DFT results

formula & space group & system & observed & functional & remark & surface energy [J/m2] \\
\hline
beta-SrSi2 & I41/amd & (110) surface, 10.9 Å film & - & PBEsol+D3(BJ) & doubtful: it includes the strain energy of another functional's geometry & 1.1 \\
corundum-type In$_2$O$_3$(0001) surface & - & 4.9 Å thick & - & PBEsol & - & 1.3 \\
Sc3RuC4 & Immm & (100) surface, 8.2 Å film & - & MACE-MPA-0 (machine-learned potential) & - & 1.8 \\
hexagonal close-packed Mg(0001) surface & - & 20.6 Å thick & Mg (P63/mmc): mean surface energy = 0.79 J/m² & PBE+D3(BJ) & doubtful: it includes the strain energy of another functional's geometry & 0.8 \\
Al4 Cu1 Pt1(100) surface & #97 & 12.3 Å thick & - & SevenNet-0 (machine-learned potential) & - & 1.0 \\
Al1 Ga1 Ta2(110) surface & #47 & 9.3 Å thick & - & PBE & doubtful: it includes the strain energy of another functional's geometry & 1.7 \\
Mo1 W2(010) surface & #69 & 4.5 Å thick & - & PBE & - & 3.0 \\
Al3 Cu4(100) surface & #12 & 12.7 Å thick & - & r2SCAN & doubtful: it includes the strain energy of another functional's geometry & 1.5 \\
anatase-type ZrO$_2$(110) surface & - & 7.1 Å thick & ZrO2 (amorphous): mean surface energy = 0.7 J/m² (surface enthalpy, derived from experimental data) & PBE & - & 1.5 \\
FeB-type TiSi & Pnma & (100) surface, 12.9 Å film & - & PW91 & doubtful: it includes the strain energy of another functional's geometry & 2.5 \\
pyrite-type AuSb$_2$(001) surface & - & 6.8 Å thick & - & r2SCAN & doubtful: it includes the strain energy of another functional's geometry & 0.5 \\
β-ZrSi(010) surface & - & 14.8 Å thick & - & PET-MAD-S 1.6 (machine-learned potential) & - & 2.0 \\
CdZn2S2Se & Imm2 & (100) surface, 8.0 Å film & - & PBE+D4 & doubtful: it includes the strain energy of another functional's geometry & 0.5 \\
Al1 As1 In1 Sb1(11$\bar{2}$0) surface & #156 & 10.8 Å thick & - & MACE-MPA-0 (machine-learned potential) & - & 0.5 \\
Ir2 Si2 Ta1 Zr1(100) surface & #31 & 7.8 Å thick & - & PW91 & doubtful: it includes the strain energy of another functional's geometry & 2.6 \\
As2 Co1 Ni1 Sr1(100) surface & #119 & 4.0 Å thick & - & SevenNet-l3i5 (machine-learned potential) & - & 0.7 \\